DFT results

At the PBEsol on r2SCAN geometries level, substitutional Pd on the Ni site in amorphous Ni50Zr50 (mean over sites) (remark: the same calculation in r2SCAN missed its lab check; a learned potential made the glass; only 1 site gave a value; sites were chosen for an easy hop of the host's atom) shows a difference in vacancy-mediated diffusion activation energy from Ni self-diffusion, taken as barrier difference less vacancy binding energy of 0.01 eV.
At the PBEsol on r2SCAN geometries level, substitutional Pt on the Ni site in amorphous Ni50Zr50 (mean over sites) (remark: the same calculation in r2SCAN missed its lab check; a learned potential made the glass; only 2 sites gave a value; sites were chosen for an easy hop of the host's atom) shows a difference in vacancy-mediated diffusion activation energy from Ni self-diffusion, taken as barrier difference less vacancy binding energy of -0.14 eV.
According to PBEsol on r2SCAN geometries, Sb on Ni's site in amorphous Ni60Nb40 (mean over sites) (remark: the same calculation in r2SCAN missed its lab check; a learned potential made the glass; only 2 sites gave a value; sites were chosen for an easy hop of the host's atom) has a difference in vacancy-mediated diffusion activation energy from Ni self-diffusion, taken as barrier difference less vacancy binding energy of -0.64 eV.